Relaxed structures from a DFT study of an adatom of Al on free-standing monolayer SnO

They can include metastable forms and reference structures, such as a clean host or a free molecule. Learned potentials proposed many of the starting structures, and made any amorphous part.

A slab (AlO50Sn50, charge -2, net moment 1 μB), relaxed in HSE06:
101
Lattice="18.8887 0 0 0 18.8887 0 0 0 18" pbc="T T F"
Sn 13.002 1.902 7.048
Sn 2.252 17.086 7.044
Sn 16.883 1.745 7.12
Sn 17.178 17.084 7.11
Sn 2.104 1.917 7.166
Sn 13.19 5.575 7.244
Sn 5.981 2.051 7.31
Sn 16.882 5.367 7.271
Sn 1.849 5.574 7.286
Sn 9.483 9.477 7.3
Sn 13.53 9.564 7.305
Sn 9.374 13.046 7.267
Sn 5.837 16.942 7.296
Sn 5.727 5.83 7.361
Sn 9.519 5.913 7.37
Sn 5.451 9.394 7.402
Sn 17.039 9.465 7.382
Sn 5.459 13.009 7.356
Sn 13.411 13.298 7.436
Sn 9.435 16.876 7.438
Sn 1.695 9.348 7.462
Sn 1.758 13.315 7.515
Sn 9.535 1.965 7.687
Sn 17.269 13.566 7.676
Sn 13.151 17.204 7.652
O 0.236 17.471 7.677
O 14.903 2.075 7.815
O 2.254 15.289 8.129
O 0.154 1.77 8.209
O 5.946 0.11 8.303
O 12.531 0.247 8.274
O 4.069 2.028 8.32
O 12.774 3.598 8.346
O 16.879 7.268 8.332
O 13.483 7.598 8.268
O 7.478 9.44 8.329
O 11.608 9.557 8.31
O 11.302 13.085 8.312
O 16.874 18.821 8.341
O 2.256 0.091 8.357
O 1.98 3.7 8.429
O 18.797 5.396 8.369
O 3.778 5.659 8.413
O 11.444 5.948 8.422
O 7.435 12.934 8.374
O 5.639 14.905 8.353
O 9.276 14.871 8.431
O 16.98 3.457 8.478
O 5.862 3.985 8.497
O 9.49 4.125 8.543
O 14.974 5.329 8.458
O 7.623 5.968 8.506
O 1.726 7.351 8.54
O 17.17 11.424 8.46
O 4.105 17.121 8.497
O 9.569 7.798 8.63
O 3.545 9.309 8.591
O 1.679 11.171 8.646
O 5.458 11.17 8.634
O 9.466 11.202 8.559
O 13.504 11.471 8.554
O 3.598 13.073 8.63
O 11.272 16.677 8.56
O 9.402 18.724 8.617
O 7.685 2.056 8.722
O 5.565 7.612 8.657
O 18.72 9.209 8.659
O 15.313 9.486 8.66
O 15.426 13.419 8.682
O 17.016 15.668 8.697
O 7.503 16.848 8.662
O 13.191 14.771 8.893
O 0.108 13.373 9.021
O 14.482 17.108 9.265
Sn 0.271 18.822 9.278
O 10.656 1.998 9.432
Sn 4.061 0.11 9.526
Sn 14.95 3.393 9.453
Sn 0.006 3.516 9.518
Sn 3.883 3.798 9.567
Sn 18.713 7.257 9.62
Sn 15.147 7.397 9.577
Sn 11.57 7.735 9.563
Sn 7.479 11.211 9.629
Sn 11.446 11.332 9.573
Sn 7.435 14.868 9.606
Sn 3.754 15.178 9.596
Sn 7.649 4.03 9.727
Sn 3.634 7.449 9.709
Sn 7.568 7.733 9.692
Sn 15.339 11.442 9.732
Sn 11.197 14.871 9.686
Sn 7.566 18.832 9.725
Sn 11.279 3.97 9.817
Sn 3.567 11.241 9.79
Sn 11.209 0.036 9.887
Sn 18.828 11.248 9.86
Sn 14.921 15.148 9.992
Sn 15.798 18.479 10.216
Al 17.628 16.25 10.309
Sn 0.591 14.369 10.956

A slab (AlO50Sn50, charge -1), relaxed in HSE06:
101
Lattice="18.8887 0 0 0 18.8887 0 0 0 18" pbc="T T F"
Sn 12.939 2.064 7.137
Sn 16.834 1.837 7.227
Sn 17.241 17.234 7.198
Sn 13.177 5.655 7.426
Sn 9.448 13.004 7.434
Sn 16.95 5.402 7.455
Sn 1.904 5.49 7.476
Sn 9.433 9.418 7.512
Sn 17.087 9.395 7.505
Sn 13.471 9.464 7.492
Sn 13.41 13.164 7.523
Sn 9.473 16.917 7.548
Sn 2.049 1.705 7.638
Sn 5.849 1.908 7.641
Sn 5.603 5.743 7.591
Sn 9.374 5.915 7.576
Sn 1.746 9.421 7.568
Sn 5.417 9.486 7.589
Sn 5.559 13.085 7.608
Sn 17.165 13.423 7.695
Sn 5.822 16.883 7.654
Sn 13.212 17.314 7.734
Sn 9.475 1.986 7.848
O 14.889 2.359 7.766
Sn 1.75 13.408 7.857
Sn 2.036 16.93 7.905
O 16.448 18.874 8.193
O 12.585 0.373 8.348
O 12.76 3.714 8.522
O 11.348 6.003 8.505
O 16.998 7.302 8.542
O 11.523 9.448 8.507
O 7.392 9.467 8.544
O 17.199 11.351 8.539
O 11.347 13.021 8.51
O 9.404 14.884 8.534
O 0 5.416 8.567
O 15.049 5.404 8.627
O 1.804 7.396 8.568
O 13.463 7.568 8.573
O 7.538 12.947 8.585
O 16.704 15.703 8.618
O 11.335 16.759 8.602
O 17.043 3.485 8.665
O 1.97 3.605 8.665
O 5.724 3.838 8.744
O 3.732 5.593 8.739
O 13.454 11.334 8.727
O 1.678 11.416 8.727
O 15.368 13.242 8.725
O 5.773 14.899 8.744
O 18.786 17.347 8.731
O 9.445 18.768 8.738
O 5.904 18.866 8.715
O 0.169 1.643 8.754
O 3.965 1.806 8.79
O 9.387 4.16 8.777
O 7.416 5.909 8.771
O 5.424 7.66 8.753
O 18.845 9.278 8.799
O 15.347 9.431 8.757
O 3.479 9.464 8.82
O 9.47 11.15 8.754
O 13.258 14.815 8.793
O 7.64 1.993 8.929
O 9.399 7.743 8.879
O 5.447 11.277 8.865
O 3.655 13.252 8.877
O 7.616 16.836 8.879
O 4.073 16.929 8.929
O 2.165 18.744 9.06
O 18.792 13.414 9.166
O 1.963 15.29 9.271
O 14.31 17.184 9.501
O 10.665 2.052 9.551
Sn 14.938 3.456 9.57
Sn 11.334 14.937 9.744
Sn 18.875 3.579 9.794
Sn 18.837 7.304 9.77
Sn 15.209 7.394 9.781
Sn 11.475 7.681 9.782
Sn 7.522 11.221 9.847
Sn 11.443 11.268 9.773
Sn 15.326 11.359 9.846
Sn 7.671 14.867 9.841
Sn 3.819 3.734 9.892
Sn 3.579 7.509 9.88
Sn 7.422 7.727 9.898
Sn 11.297 0.097 9.981
Sn 7.554 3.978 9.959
Sn 11.226 4.02 9.982
Sn 3.57 11.327 9.993
Sn 18.811 11.263 9.964
Sn 14.931 15.205 10.002
Al 17.682 16.457 9.981
Sn 7.688 18.794 9.973
Sn 4.127 18.856 10.026
Sn 0.325 0.105 10.124
Sn 4 15.045 10.115
Sn 15.707 18.596 10.214
Sn 0.608 14.588 10.863

A slab (AlO50Sn50, charge +2, net moment 1 μB), relaxed in rev-vdW-DF2:
101
Lattice="19.0771 0 0 0 19.0771 0 0 0 18" pbc="T T F"
Sn 9.449 13.146 7.045
Sn 5.803 13.151 7.046
Sn 17.164 1.811 7.066
Sn 5.608 9.41 7.138
Sn 9.647 9.414 7.139
Sn 1.939 13.393 7.123
Sn 13.321 13.385 7.118
Sn 17.176 13.426 7.11
Sn 1.998 1.861 7.232
Sn 13.261 1.863 7.232
Sn 1.752 5.673 7.24
Sn 13.509 5.683 7.242
Sn 1.672 9.604 7.24
Sn 13.591 9.609 7.241
Sn 2.171 17.161 7.198
Sn 5.829 17.236 7.159
Sn 9.435 17.23 7.157
Sn 13.09 17.152 7.194
Sn 5.79 2.073 7.282
Sn 9.481 2.074 7.281
Sn 17.167 5.688 7.282
Sn 5.604 5.792 7.258
Sn 9.66 5.798 7.259
Sn 17.173 9.537 7.319
Sn 17.167 16.799 7.489
O 7.626 9.337 8.133
O 9.437 15.148 8.122
O 5.821 15.156 8.123
O 3.909 13.209 8.172
O 11.349 13.201 8.161
O 17.163 18.817 8.151
O 9.436 0.099 8.345
O 15.32 1.689 8.312
O 19.008 1.689 8.31
O 17.164 3.656 8.292
O 7.632 5.876 8.285
O 1.684 7.645 8.304
O 13.578 7.655 8.309
O 3.55 9.599 8.34
O 11.708 9.605 8.337
O 5.717 11.238 8.336
O 9.535 11.238 8.341
O 17.176 11.613 8.254
O 7.625 13.14 8.349
O 2.18 15.222 8.328
O 13.083 15.209 8.326
O 15.026 17.044 8.297
O 0.232 17.05 8.296
O 5.834 0.104 8.353
O 3.879 1.943 8.435
O 11.386 1.943 8.442
O 1.798 3.671 8.421
O 13.46 3.678 8.417
O 3.589 5.725 8.441
O 11.673 5.736 8.444
O 1.684 11.681 8.421
O 13.58 11.683 8.426
O 15.494 13.805 8.394
O 18.854 13.808 8.401
O 7.633 17.165 8.44
O 5.673 3.989 8.525
O 9.596 3.994 8.522
O 17.171 7.606 8.474
O 5.518 7.654 8.503
O 9.74 7.66 8.506
O 4.012 17.193 8.467
O 11.25 17.18 8.465
O 13.262 19.043 8.508
O 1.995 19.051 8.516
O 7.637 2.116 8.555
O 15.333 5.624 8.559
O 19.003 5.618 8.556
O 15.379 9.642 8.636
O 18.968 9.637 8.639
Sn 7.63 15.131 9.436
Sn 0.02 18.943 9.351
Sn 15.234 18.939 9.35
Sn 7.629 7.668 9.538
Sn 7.625 11.229 9.484
Sn 3.792 11.44 9.5
Sn 11.465 11.441 9.499
Sn 4.07 15.137 9.458
Sn 11.191 15.127 9.454
Sn 3.988 0.037 9.635
Sn 11.276 0.029 9.632
Sn 7.636 0.067 9.616
Sn 15.328 3.673 9.589
Sn 19.003 3.669 9.589
Sn 3.737 3.857 9.644
Sn 11.527 3.863 9.645
Sn 3.595 7.674 9.579
Sn 11.664 7.683 9.581
Sn 15.372 11.632 9.619
Sn 18.975 11.628 9.621
Sn 7.635 4.032 9.659
Sn 15.311 7.615 9.691
Sn 19.031 7.609 9.689
Sn 0.399 15.336 9.713
Sn 14.862 15.326 9.709
O 17.169 16.221 9.693
Al 17.165 17.456 10.955

A slab (AlO50Sn50, charge +1), relaxed in rev-vdW-DF2:
101
Lattice="19.0771 0 0 0 19.0771 0 0 0 18" pbc="T T F"
Sn 5.772 13.111 6.749
Sn 9.483 13.11 6.749
Sn 5.803 17.202 6.81
Sn 9.453 17.202 6.809
Sn 5.592 9.442 6.884
Sn 9.663 9.443 6.884
Sn 1.642 9.604 6.94
Sn 13.614 9.604 6.94
Sn 1.888 13.436 6.864
Sn 13.368 13.435 6.863
Sn 17.167 13.554 6.892
Sn 17.166 1.655 7
Sn 2.005 1.85 7.015
Sn 13.251 1.85 7.015
Sn 5.785 2.107 6.966
Sn 9.472 2.107 6.966
Sn 1.764 5.645 6.961
Sn 13.492 5.646 6.961
Sn 17.166 5.563 6.977
Sn 5.616 5.868 6.979
Sn 9.641 5.869 6.979
Sn 17.167 9.554 6.97
Sn 2.09 17.21 7.026
Sn 13.166 17.21 7.025
Sn 17.167 16.941 7.562
O 5.824 15.104 7.783
O 9.432 15.103 7.782
O 9.411 0.087 7.95
O 7.628 9.392 7.857
O 17.167 11.657 7.914
O 3.876 13.199 7.873
O 11.381 13.199 7.872
O 5.846 0.087 7.95
O 7.628 5.963 8.024
O 1.651 7.635 8.005
O 13.606 7.636 8.005
O 7.628 13.096 8.009
O 0.042 1.705 8.128
O 15.214 1.705 8.128
O 17.166 3.569 8.106
O 3.62 5.778 8.145
O 11.637 5.779 8.145
O 17.167 7.568 8.054
O 3.507 9.606 8.053
O 11.749 9.606 8.053
O 5.678 11.241 8.107
O 9.578 11.241 8.107
O 1.646 11.676 8.109
O 13.611 11.677 8.109
O 2.172 15.221 8.102
O 13.085 15.22 8.102
O 7.628 17.127 8.069
O 3.954 1.989 8.198
O 11.303 1.988 8.198
O 7.629 2.127 8.244
O 1.866 3.709 8.186
O 13.39 3.709 8.185
O 5.708 4.052 8.195
O 9.549 4.052 8.195
O 15.344 5.573 8.243
O 18.989 5.572 8.243
O 15.469 13.82 8.183
O 18.865 13.82 8.183
O 4.046 17.153 8.166
O 11.21 17.152 8.165
O 2.115 -0.001 8.285
O 5.517 7.72 8.261
O 9.74 7.72 8.261
O 15.409 9.635 8.311
O 18.925 9.635 8.311
O 0.272 17.113 8.307
O 14.984 17.113 8.305
O 13.141 19.075 8.284
O 17.166 18.91 8.368
Sn 7.628 15.112 9.082
Sn 7.629 0.043 9.234
Sn 7.628 11.252 9.21
Sn 3.734 11.452 9.214
Sn 11.522 11.452 9.214
Sn 4.091 15.132 9.159
Sn 11.165 15.132 9.158
Sn 4.059 0.032 9.333
Sn 11.197 0.032 9.332
Sn 15.294 3.649 9.348
Sn 19.039 3.649 9.348
Sn 7.629 4.057 9.348
Sn 15.356 7.584 9.338
Sn 18.977 7.583 9.338
Sn 3.563 7.697 9.293
Sn 7.628 7.728 9.281
Sn 11.693 7.697 9.293
Sn 15.396 11.635 9.308
Sn 18.938 11.635 9.309
Sn 3.788 3.894 9.364
Sn 11.469 3.894 9.364
Sn 0.151 19.041 9.434
Sn 15.105 19.041 9.433
Sn 0.451 15.312 9.554
Sn 14.804 15.311 9.553
O 17.168 16.11 9.6
Al 17.165 16.803 11.251

A slab (AlO50Sn50, net moment 1 μB), relaxed in rev-vdW-DF2:
101
Lattice="19.0771 0 0 0 19.0771 0 0 0 18" pbc="T T F"
Sn 13.449 17.119 7.141
Sn 1.765 17.155 7.101
Sn 5.769 1.805 7.23
Sn 1.815 2.161 7.155
Sn 13.126 9.604 7.231
Sn 13.497 13.349 7.188
Sn 13.475 1.812 7.337
Sn 17.003 2.298 7.281
Sn 5.986 5.581 7.284
Sn 9.586 5.59 7.307
Sn 2.049 5.804 7.293
Sn 13.081 5.801 7.251
Sn 17.025 5.886 7.294
Sn 17.172 9.439 7.321
Sn 9.435 9.699 7.274
Sn 9.444 13.649 7.265
Sn 5.483 17.219 7.327
Sn 16.961 17.442 7.272
Sn 9.705 1.576 7.363
Sn 2.114 9.386 7.429
Sn 5.87 9.581 7.366
Sn 5.464 13.467 7.377
Sn 9.449 17.149 7.371
Sn 17.422 13.077 7.46
Sn 1.841 13.175 7.478
O 2.027 15.246 8.018
O 17.112 0.307 8.228
O 3.749 1.998 8.243
O 9.478 7.648 8.242
O 11.613 17.1 8.229
O 1.66 0.276 8.251
O 13.172 3.812 8.284
O 19.071 5.843 8.288
O 0.075 9.251 8.332
O 15.066 9.507 8.32
O 11.582 13.627 8.293
O 17.159 15.025 8.301
O 13.814 15.383 8.325
O 18.901 17.272 8.287
O 7.736 1.651 8.374
O 18.921 2.274 8.379
O 9.73 3.466 8.429
O 4.088 5.64 8.384
O 14.949 5.87 8.364
O 6.049 7.515 8.377
O 13.027 7.746 8.43
O 13.207 11.484 8.39
O 9.482 11.808 8.383
O 15.354 13.065 8.398
O 7.472 13.636 8.369
O 7.467 17.176 8.448
O 3.511 17.407 8.392
O 5.903 3.624 8.472
O 1.94 3.979 8.511
O 11.197 9.717 8.531
O 5.744 11.56 8.493
O 13.905 18.67 8.527
O 5.586 0.033 8.556
O 11.731 1.514 8.574
O 15.203 2.108 8.62
O 16.991 4.139 8.616
O 7.855 5.486 8.608
O 17.014 7.628 8.622
O 4.13 9.391 8.626
O 5.407 15.386 8.558
O 11.297 5.691 8.669
O 2.138 7.516 8.686
O 7.719 9.695 8.654
O 17.227 11.139 8.699
O 3.646 13.257 8.741
O 9.527 15.392 8.701
O 2.027 11.057 8.774
O 9.628 18.847 8.754
O 0.137 13.052 8.912
Al 18.112 16.093 9.442
O 16.475 17.102 9.403
Sn 3.565 0.157 9.533
Sn 19.001 0.306 9.467
Sn 7.779 3.548 9.645
Sn 3.916 3.776 9.578
Sn 19.052 4.06 9.628
Sn 7.78 7.594 9.647
Sn 15.011 7.702 9.61
Sn 15.187 11.285 9.634
Sn 7.62 11.694 9.646
Sn 11.371 11.665 9.571
Sn 11.558 15.32 9.585
Sn 11.489 3.694 9.67
Sn 15.048 4.033 9.66
Sn 4.117 7.481 9.696
Sn 0.027 7.557 9.663
Sn 11.24 7.735 9.651
Sn 15.405 14.944 9.704
Sn 3.411 15.348 9.651
Sn 7.39 15.357 9.699
Sn 11.648 18.799 9.709
Sn 7.528 18.998 9.714
Sn 15.526 0.08 9.836
Sn 3.907 11.345 9.843
Sn 0.081 11.048 9.876
Sn 0.334 14.206 10.899

A slab (AlO50Sn50, charge -1), relaxed in r2SCAN+rVV10:
101
Lattice="18.7767 0 0 0 18.7767 0 0 0 18" pbc="T T F"
Sn 1.889 1.997 7.148
Sn 16.795 17.068 7.233
Sn 16.908 1.879 7.354
Sn 16.89 5.68 7.438
Sn 1.91 5.871 7.422
Sn 9.414 13.11 7.403
Sn 13.138 16.928 7.41
Sn 9.273 17.073 7.392
Sn 13.235 1.825 7.497
Sn 5.477 1.86 7.513
Sn 9.41 1.99 7.519
Sn 13.209 5.661 7.542
Sn 5.663 13.075 7.474
Sn 5.566 17.061 7.531
Sn 9.4 5.497 7.612
Sn 5.533 5.575 7.588
Sn 9.38 9.216 7.568
Sn 5.724 9.304 7.565
Sn 13.111 13.131 7.641
Sn 13.133 9.361 7.654
Sn 1.871 9.496 7.667
Sn 16.84 9.655 7.69
Sn 1.902 13.076 7.821
Sn 1.601 16.707 7.787
O 0.092 2.086 8.164
O 2.038 3.853 8.172
Sn 16.948 13.412 8.247
O 18.318 16.179 8.336
O 9.343 15.098 8.421
O 16.998 0.014 8.496
O 7.456 2.047 8.524
O 0.026 5.668 8.542
O 9.4 11.2 8.545
O 5.715 15.025 8.513
O 11.14 17.058 8.486
O 9.318 0.165 8.646
O 3.371 1.624 8.631
O 13.25 3.743 8.605
O 16.889 3.735 8.596
O 16.891 7.577 8.567
O 7.577 13.126 8.588
O 12.932 15.148 8.553
O 15.138 16.741 8.562
O 5.644 0.144 8.725
O 15.056 1.821 8.689
O 11.388 1.856 8.667
O 7.415 5.433 8.7
O 11.359 5.585 8.715
O 15.084 5.653 8.699
O 3.861 9.357 8.687
O 5.775 11.195 8.663
O 11.187 13.152 8.734
O 7.488 17.008 8.698
O 13.233 18.665 8.709
O 5.347 3.646 8.755
O 3.666 5.766 8.765
O 9.348 7.294 8.79
O 5.691 7.441 8.756
O 13.194 7.505 8.827
O 1.815 7.663 8.814
O 11.18 9.242 8.782
O 7.595 9.274 8.827
O 18.68 9.509 8.819
O 13.012 11.183 8.811
O 3.906 13.061 8.802
O 3.854 16.958 8.799
O 9.472 3.719 8.903
O 15.014 9.457 8.86
O 1.973 11.181 9.016
O 2.082 14.952 8.97
O 16.79 11.438 9.13
O 14.679 13.225 9.092
O 0.155 13.059 9.173
O 1.452 18.169 9.276
Sn 0.056 3.653 9.592
Sn 7.556 15.051 9.714
Sn 11.11 15.154 9.714
Sn 11.26 -0.002 9.795
Sn 7.466 0.125 9.83
Sn 3.486 3.696 9.759
Sn 15.098 3.711 9.822
Sn 18.691 7.496 9.843
Sn 7.597 11.263 9.824
Sn 15.135 18.689 9.794
Sn 7.419 3.669 9.899
Sn 11.422 3.703 9.89
Sn 7.502 7.375 9.943
Sn 11.275 7.403 9.948
Sn 15.104 7.501 9.903
Sn 3.761 7.562 9.934
Sn 11.141 11.237 9.884
O 16.694 14.698 9.921
Sn 4.039 15.05 9.916
Sn 3.925 11.229 9.989
Sn 3.436 18.713 9.973
Sn 14.848 11.295 10.13
Sn 14.651 15.151 10.124
Al 17.948 15.97 10.103
Sn 0.037 11.166 10.213
Sn 18.405 18.704 10.314
Sn 1.093 14.228 10.852

A slab (AlO50Sn50, charge -1), relaxed in rev-vdW-DF2:
101
Lattice="19.0771 0 0 0 19.0771 0 0 0 18" pbc="T T F"
Sn 1.894 2.029 7.151
Sn 17.054 17.345 7.195
Sn 17.166 1.921 7.345
Sn 17.161 5.797 7.439
Sn 1.94 5.966 7.423
Sn 9.563 13.331 7.394
Sn 13.348 17.199 7.381
Sn 9.428 17.365 7.379
Sn 5.554 1.885 7.504
Sn 13.473 1.864 7.482
Sn 9.571 2.025 7.498
Sn 13.43 5.769 7.531
Sn 5.778 13.297 7.459
Sn 5.664 17.348 7.52
Sn 5.617 5.648 7.576
Sn 9.552 5.571 7.594
Sn 5.832 9.446 7.554
Sn 9.521 9.357 7.556
Sn 13.328 9.512 7.646
Sn 13.298 13.336 7.624
Sn 1.926 9.645 7.66
Sn 17.116 9.817 7.685
Sn 1.958 13.273 7.811
Sn 1.624 16.955 7.764
O 0.071 2.128 8.171
O 2.051 3.914 8.176
Sn 17.235 13.604 8.232
O 18.594 16.407 8.28
O 9.494 15.362 8.411
O 17.257 0.007 8.472
O 7.575 2.08 8.49
O 9.542 11.377 8.526
O 5.827 15.281 8.499
O 13.125 15.389 8.527
O 15.378 16.992 8.527
O 11.325 17.349 8.473
O 9.482 0.189 8.648
O 3.404 1.649 8.635
O 11.598 1.894 8.648
O 13.483 3.82 8.589
O 17.152 3.818 8.592
O 0.027 5.777 8.558
O 17.168 7.724 8.581
O 5.889 11.378 8.644
O 7.71 13.349 8.597
O 5.725 0.157 8.742
O 15.305 1.86 8.71
O 7.532 5.494 8.684
O 11.544 5.672 8.698
O 15.329 5.774 8.705
O 5.791 7.54 8.743
O 3.952 9.501 8.691
O 11.349 13.368 8.743
O 7.616 17.307 8.7
O 13.463 18.963 8.688
O 5.422 3.689 8.76
O 3.723 5.848 8.77
O 9.487 7.39 8.777
O 13.396 7.635 8.838
O 1.863 7.792 8.824
O 7.718 9.411 8.84
O 11.338 9.38 8.782
O 15.243 9.621 8.848
O 19.004 9.669 8.804
O 13.195 11.359 8.809
O 3.992 13.276 8.794
O 3.916 17.227 8.776
O 9.634 3.767 8.902
O 2.037 11.359 9.017
O 2.12 15.181 8.971
O 17.068 11.609 9.149
O 14.911 13.429 9.062
O 0.175 13.251 9.172
O 1.465 18.434 9.267
Sn 0.045 3.73 9.597
Sn 7.684 15.312 9.717
Sn 11.292 15.41 9.71
Sn 11.459 0.012 9.788
Sn 7.591 0.145 9.833
Sn 3.537 3.747 9.768
Sn 15.34 3.791 9.832
Sn 7.725 11.444 9.827
Sn 15.38 18.975 9.791
Sn 7.543 3.713 9.892
Sn 11.619 3.765 9.883
Sn 7.623 7.473 9.944
Sn 11.444 7.515 9.95
Sn 15.341 7.645 9.915
Sn 19.002 7.64 9.857
Sn 3.839 7.676 9.942
Sn 11.303 11.414 9.888
O 16.968 14.916 9.921
Sn 4.111 15.292 9.915
Sn 4.016 11.412 9.989
Sn 3.481 18.998 9.969
Sn 15.083 11.482 10.13
Sn 14.898 15.383 10.104
Al 18.226 16.211 10.064
Sn 0.06 11.34 10.224
Sn 18.693 18.962 10.307
Sn 1.088 14.472 10.849

A slab (AlO50Sn50, charge -2, net moment 1 μB), relaxed in r2SCAN+rVV10:
101
Lattice="18.7767 0 0 0 18.7767 0 0 0 18" pbc="T T F"
Sn 12.918 1.904 7.056
Sn 2.182 16.958 7.106
Sn 16.79 1.74 7.156
Sn 2.056 1.873 7.201
Sn 16.991 16.979 7.167
Sn 5.925 2.016 7.337
Sn 16.778 5.333 7.307
Sn 1.83 5.537 7.319
Sn 13.093 5.543 7.273
Sn 9.415 9.416 7.318
Sn 13.428 9.489 7.323
Sn 9.324 12.983 7.273
Sn 5.784 16.832 7.33
Sn 5.662 5.787 7.393
Sn 9.43 5.868 7.402
Sn 5.404 9.361 7.437
Sn 16.93 9.386 7.404
Sn 5.409 12.952 7.392
Sn 13.343 13.189 7.391
Sn 9.366 16.798 7.447
Sn 1.679 9.322 7.499
Sn 1.724 13.226 7.56
Sn 13.076 17.099 7.633
Sn 9.483 1.952 7.713
Sn 17.126 13.468 7.689
O 0.163 17.326 7.754
O 14.811 2.064 7.857
O 2.17 15.193 8.241
O 12.454 0.27 8.283
O 0.11 1.748 8.259
O 13.374 7.549 8.322
O 11.499 9.487 8.33
O 11.268 13.007 8.309
O 2.189 0.057 8.41
O 5.892 0.086 8.355
O 4.009 1.978 8.353
O 12.695 3.587 8.384
O 18.69 5.373 8.42
O 16.785 7.237 8.375
O 7.421 9.396 8.368
O 7.394 12.887 8.393
O 5.594 14.831 8.412
O 16.742 18.723 8.406
O 16.869 3.454 8.527
O 1.948 3.658 8.464
O 5.793 3.932 8.526
O 14.878 5.315 8.496
O 3.734 5.617 8.472
O 7.537 5.919 8.549
O 11.349 5.903 8.46
O 17.048 11.358 8.477
O 9.261 14.789 8.469
O 4.044 17.003 8.531
O 9.408 4.097 8.595
O 1.716 7.329 8.566
O 9.404 11.158 8.569
O 13.398 11.372 8.572
O 11.193 16.644 8.583
O 9.338 18.63 8.63
O 5.506 7.578 8.688
O 9.476 7.74 8.665
O 18.607 9.176 8.708
O 3.513 9.291 8.651
O 15.211 9.416 8.688
O 1.655 11.149 8.704
O 5.426 11.132 8.687
O 3.571 13.019 8.689
O 15.275 13.306 8.692
O 13.121 14.8 8.715
O 7.47 16.742 8.687
O 7.622 2.028 8.758
O 16.804 15.568 8.777
O 0.054 13.307 9.046
O 14.352 17.062 9.293
Sn 0.212 18.688 9.356
O 10.587 1.986 9.471
Sn 14.834 3.372 9.503
Sn 4.003 0.091 9.579
Sn 18.772 3.492 9.578
Sn 3.837 3.748 9.615
Sn 15.046 7.342 9.628
Sn 11.475 7.686 9.61
Sn 11.376 11.27 9.598
Sn 18.604 7.221 9.672
Sn 7.5 7.69 9.737
Sn 7.442 11.167 9.668
Sn 7.407 14.784 9.651
Sn 11.172 14.806 9.67
Sn 3.717 15.09 9.674
Sn 7.575 3.989 9.775
Sn 3.596 7.416 9.762
Sn 15.219 11.358 9.766
Sn 7.522 18.728 9.77
Sn 11.163 0.011 9.908
Sn 11.2 3.955 9.868
Sn 3.545 11.195 9.859
Sn 18.682 11.183 9.912
Sn 14.791 15.081 9.979
Sn 15.632 18.429 10.26
Al 17.465 16.17 10.377
Sn 0.583 14.312 10.944

A slab (AlO50Sn50, charge -2, net moment 1 μB), relaxed in rev-vdW-DF2:
101
Lattice="19.0771 0 0 0 19.0771 0 0 0 18" pbc="T T F"
Sn 13.105 1.942 7.048
Sn 17.051 1.774 7.133
Sn 2.221 17.237 7.086
Sn 2.101 1.913 7.179
Sn 17.267 17.265 7.153
Sn 6.019 2.057 7.318
Sn 17.036 5.414 7.296
Sn 1.854 5.627 7.299
Sn 13.303 5.637 7.273
Sn 9.569 9.569 7.312
Sn 13.653 9.646 7.319
Sn 9.473 13.181 7.261
Sn 5.879 17.1 7.314
Sn 5.752 5.898 7.376
Sn 9.586 5.978 7.397
Sn 5.482 9.511 7.423
Sn 17.201 9.544 7.405
Sn 5.494 13.152 7.373
Sn 13.555 13.4 7.385
Sn 9.508 17.062 7.438
Sn 1.686 9.466 7.486
Sn 1.744 13.45 7.547
Sn 13.274 17.373 7.637
Sn 9.616 1.992 7.707
Sn 17.399 13.696 7.691
O 0.167 17.63 7.717
O 15.035 2.112 7.816
O 0.124 1.789 8.225
O 2.205 15.445 8.232
O 5.99 0.089 8.328
O 12.639 0.275 8.276
O 4.085 2.02 8.349
O 13.597 7.674 8.32
O 11.694 9.644 8.325
O 11.448 13.209 8.299
O 2.239 0.063 8.394
O 12.889 3.644 8.388
O 18.98 5.446 8.405
O 17.049 7.347 8.364
O 7.536 9.548 8.351
O 7.507 13.078 8.38
O 5.683 15.057 8.398
O 17.009 19.031 8.399
O 17.131 3.495 8.526
O 1.989 3.724 8.454
O 5.886 4.018 8.507
O 15.112 5.395 8.509
O 3.791 5.722 8.455
O 7.657 6.034 8.54
O 11.534 6.007 8.469
O 17.324 11.549 8.474
O 9.4 15.014 8.461
O 4.119 17.275 8.529
O 9.554 4.177 8.591
O 1.727 7.439 8.559
O 3.549 9.435 8.636
O 9.555 11.332 8.575
O 13.621 11.56 8.577
O 11.358 16.906 8.588
O 9.471 18.932 8.618
O 5.587 7.711 8.693
O 9.634 7.876 8.679
O 18.897 9.32 8.724
O 15.462 9.572 8.702
O 1.668 11.329 8.681
O 5.5 11.303 8.684
O 3.616 13.223 8.671
O 15.521 13.526 8.689
O 13.324 15.036 8.716
O 7.584 17.003 8.689
O 7.728 2.074 8.759
O 17.077 15.83 8.775
O 0.059 13.529 9.07
O 14.57 17.335 9.318
Sn 0.223 19.004 9.343
O 10.725 2.023 9.489
Sn 15.066 3.418 9.499
Sn 4.076 0.096 9.574
Sn 19.074 3.544 9.569
Sn 3.904 3.823 9.61
Sn 15.292 7.462 9.636
Sn 11.664 7.819 9.62
Sn 11.561 11.452 9.603
Sn 7.522 15.011 9.649
Sn 18.894 7.328 9.674
Sn 7.614 7.824 9.742
Sn 7.553 11.341 9.667
Sn 11.345 15.037 9.673
Sn 3.782 15.329 9.667
Sn 7.688 4.069 9.775
Sn 3.642 7.538 9.76
Sn 15.469 11.551 9.776
Sn 7.632 19.029 9.767
Sn 11.32 0.02 9.912
Sn 11.366 4.015 9.878
Sn 3.584 11.374 9.85
Sn 18.984 11.375 9.919
Sn 15.02 15.325 9.997
Sn 15.874 18.726 10.265
Al 17.75 16.45 10.376
Sn 0.599 14.585 10.952
